DFT results

crystal; space group; system; theory; remark; result
Ba₂MgSe₃; #62; temp. 600 K; r2SCAN+rVV10; -; "phonon thermal conductivity 0.94 W/m-K; isotopically pure lattice thermal conductivity 0.95 W/m-K; κ_lat (grain size 100 nm) 0.82 W/m-K; lattice component of thermal diffusivity 0.70 mm²/s; isochoric volumetric heat capacity 1.34 MJ/(m³ K); heat-capacity-weighted anharmonic linewidth (% of frequency) 3.1"
Ti2Ru3As2; R3m; at 600 K; r2SCAN; -; "phonon thermal conductivity 5.4 W/m-K; isotopically pure lattice thermal conductivity 5.5 W/m-K; κ_lat (grain size 100 nm) 4.3 W/m-K; lattice component of thermal diffusivity 2.0 mm²/s; isochoric volumetric heat capacity 2.70 MJ/(m³ K); heat-capacity-weighted anharmonic linewidth (% of frequency) 1.2"
chalcopyrite AgAlS2; I-42d; at 300 K; r2SCAN; -; "phonon thermal conductivity 1.2 W/m-K; isotopically pure lattice thermal conductivity 1.2 W/m-K; κ_lat (grain size 100 nm) 0.95 W/m-K; lattice component of thermal diffusivity 0.72 mm²/s; isochoric volumetric heat capacity 1.71 MJ/(m³ K); heat-capacity-weighted anharmonic linewidth (% of frequency) 4.3"
SrCu₃O₄; #65; temp. 600 K; r2SCAN; -; "phonon thermal conductivity 3.4 W/m-K; isotopically pure lattice thermal conductivity 3.4 W/m-K; κ_lat (grain size 100 nm) 2.9 W/m-K; lattice component of thermal diffusivity 1.1 mm²/s; isochoric volumetric heat capacity 2.96 MJ/(m³ K); heat-capacity-weighted anharmonic linewidth (% of frequency) 6.2"
CdCrO₄; #63; temp. 600 K; r2SCAN; -; "lattice thermal conductivity κL in the a direction 2.5 W/m-K; lattice thermal conductivity along the b axis 1.4 W/m-K; phonon thermal conductivity parallel to c 1.6 W/m-K"
BiScS₃; #11; temp. 300 K; r2SCAN+rVV10; -; "lattice thermal conductivity κL in the a direction 2.2 W/m-K; lattice thermal conductivity along the b axis 4.7 W/m-K; phonon thermal conductivity parallel to c 1.8 W/m-K"
orthorhombic SrCeO₃; -; temp. 300 K; r2SCAN; -; "phonon thermal conductivity 2.3 W/m-K; isotopically pure lattice thermal conductivity 2.3 W/m-K; κ_lat (grain size 100 nm) 1.8 W/m-K; lattice component of thermal diffusivity 1.0 mm²/s; isochoric volumetric heat capacity 2.26 MJ/(m³ K); heat-capacity-weighted anharmonic linewidth (% of frequency) 4.9"
In₇GaP₈; #216; temp. 300 K; r2SCAN+rVV10; -; "phonon thermal conductivity 43 W/m-K; isotopically pure lattice thermal conductivity 43 W/m-K; κ_lat (grain size 100 nm) 11 W/m-K; lattice component of thermal diffusivity 28 mm²/s; isochoric volumetric heat capacity 1.50 MJ/(m³ K); heat-capacity-weighted anharmonic linewidth (% of frequency) 0.28"
Mn₅Ge₂; #72; temp. 600 K; r2SCAN; "metallic, and in good metals electrons carry most of the heat; the lattice part leaves out scattering by electrons, so may be too high"; "lattice thermal conductivity κL in the a direction 2.2 W/m-K; lattice thermal conductivity along the b axis 1.9 W/m-K; phonon thermal conductivity parallel to c 2.0 W/m-K"
ZnP₂; #33; temp. 600 K; r2SCAN; -; "lattice thermal conductivity κL in the a direction 9.1 W/m-K; lattice thermal conductivity along the b axis 9.2 W/m-K; phonon thermal conductivity parallel to c 9.7 W/m-K"
CoPdPt2O6; Cmmm; at 300 K; r2SCAN+U; -; "lattice thermal conductivity κL in the a direction 24 W/m-K; lattice thermal conductivity along the b axis 20 W/m-K; phonon thermal conductivity parallel to c 39 W/m-K"
TiNiSi-type MnCoGe; -; temp. 600 K; r2SCAN; "metallic, and in good metals electrons carry most of the heat; by PBEsol, their part is 22 W/(m K) at 300 K; the lattice part leaves out scattering by electrons, so may be too high"; "phonon thermal conductivity 2.9 W/m-K; isotopically pure lattice thermal conductivity 2.9 W/m-K; κ_lat (grain size 100 nm) 2.4 W/m-K; lattice component of thermal diffusivity 0.93 mm²/s; isochoric volumetric heat capacity 3.12 MJ/(m³ K); heat-capacity-weighted anharmonic linewidth (% of frequency) 2.6"
TlSmS₂; #166; temp. 300 K; r2SCAN+rVV10; -; "phonon thermal conductivity 2.0 W/m-K; isotopically pure lattice thermal conductivity 2.0 W/m-K; κ_lat (grain size 100 nm) 1.6 W/m-K; lattice component of thermal diffusivity 1.4 mm²/s; isochoric volumetric heat capacity 1.47 MJ/(m³ K); heat-capacity-weighted anharmonic linewidth (% of frequency) 3.8"
YbBi₂O₄Br; #123; temp. 300 K; r2SCAN; -; "phonon thermal conductivity 7.1 W/m-K; isotopically pure lattice thermal conductivity 7.1 W/m-K; κ_lat (grain size 100 nm) 5.0 W/m-K; lattice component of thermal diffusivity 3.4 mm²/s; isochoric volumetric heat capacity 2.07 MJ/(m³ K); heat-capacity-weighted anharmonic linewidth (% of frequency) 2.5"
BaCaMgBi₂; #36; temp. 600 K; r2SCAN+rVV10; -; "phonon thermal conductivity 0.93 W/m-K; isotopically pure lattice thermal conductivity 0.94 W/m-K; κ_lat (grain size 100 nm) 0.76 W/m-K; lattice component of thermal diffusivity 0.78 mm²/s; isochoric volumetric heat capacity 1.19 MJ/(m³ K); heat-capacity-weighted anharmonic linewidth (% of frequency) 3.6"
NiAu₂GeO₄; #10; temp. 300 K; r2SCAN+U; -; "phonon thermal conductivity 19 W/m-K; isotopically pure lattice thermal conductivity 20 W/m-K; κ_lat (grain size 100 nm) 11 W/m-K; lattice component of thermal diffusivity 7.1 mm²/s; isochoric volumetric heat capacity 2.73 MJ/(m³ K); heat-capacity-weighted anharmonic linewidth (% of frequency) 1.1"
Bi4SnTe7; P-3m1; at 300 K; r2SCAN+rVV10; -; "phonon thermal conductivity 1.3 W/m-K; isotopically pure lattice thermal conductivity 1.3 W/m-K; κ_lat (grain size 100 nm) 0.99 W/m-K; lattice component of thermal diffusivity 1.1 mm²/s; isochoric volumetric heat capacity 1.19 MJ/(m³ K); heat-capacity-weighted anharmonic linewidth (% of frequency) 2.5"
EuCdB₅O₁₀; #14; temp. 300 K; r2SCAN; -; "phonon thermal conductivity 3.0 W/m-K; isotopically pure lattice thermal conductivity 3.1 W/m-K; κ_lat (grain size 100 nm) 2.3 W/m-K; lattice component of thermal diffusivity 1.3 mm²/s; isochoric volumetric heat capacity 2.42 MJ/(m³ K); heat-capacity-weighted anharmonic linewidth (% of frequency) 1.2"
Sr₂BiAlS₅; #36; temp. 600 K; r2SCAN; -; "phonon thermal conductivity 0.83 W/m-K; isotopically pure lattice thermal conductivity 0.83 W/m-K; κ_lat (grain size 100 nm) 0.75 W/m-K; lattice component of thermal diffusivity 0.50 mm²/s; isochoric volumetric heat capacity 1.65 MJ/(m³ K); heat-capacity-weighted anharmonic linewidth (% of frequency) 6.4"
Pb₂NdAl₃O₈; #224; temp. 300 K; r2SCAN; -; "phonon thermal conductivity 1.6 W/m-K; isotopically pure lattice thermal conductivity 1.6 W/m-K; κ_lat (grain size 100 nm) 1.5 W/m-K; lattice component of thermal diffusivity 0.81 mm²/s; isochoric volumetric heat capacity 2.00 MJ/(m³ K); heat-capacity-weighted anharmonic linewidth (% of frequency) 5.3"
AgSnTeO₆; #15; temp. 300 K; r2SCAN; -; "lattice thermal conductivity κL in the a direction 9.6 W/m-K; lattice thermal conductivity along the b axis 8.2 W/m-K; phonon thermal conductivity parallel to c 3.8 W/m-K"
IrBr₃; #12; temp. 300 K; r2SCAN+rVV10; -; "phonon thermal conductivity 6.5 W/m-K; isotopically pure lattice thermal conductivity 6.6 W/m-K; κ_lat (grain size 100 nm) 3.8 W/m-K; lattice component of thermal diffusivity 4.3 mm²/s; isochoric volumetric heat capacity 1.51 MJ/(m³ K); heat-capacity-weighted anharmonic linewidth (% of frequency) 0.69"
BaAlH₅; #33; temp. 300 K; r2SCAN; -; "lattice thermal conductivity κL in the a direction 2.2 W/m-K; lattice thermal conductivity along the b axis 2.1 W/m-K; phonon thermal conductivity parallel to c 2.8 W/m-K"
AlSiS3; P-31m; at 600 K; r2SCAN+rVV10; -; "phonon thermal conductivity 6.1 W/m-K; isotopically pure lattice thermal conductivity 6.1 W/m-K; κ_lat (grain size 100 nm) 4.6 W/m-K; lattice component of thermal diffusivity 3.0 mm²/s; isochoric volumetric heat capacity 2.01 MJ/(m³ K); heat-capacity-weighted anharmonic linewidth (% of frequency) 2.8"